First-principles data

Q: What does r2SCAN give for orthorhombic ZrSc2Pt3Pd3In3 (space group Imm2) ((100)-plane biaxial strain: +2%, cell clamped out of plane)?
A: The density of states N(E) averaged over approximately EF ± 0.4 eV is 0.502 states/eV per atom, the ΔE vs. the undeformed cell is 13.89 meV/atom and the mean in-plane normal stress in the tension-positive convention is 5.958 GPa.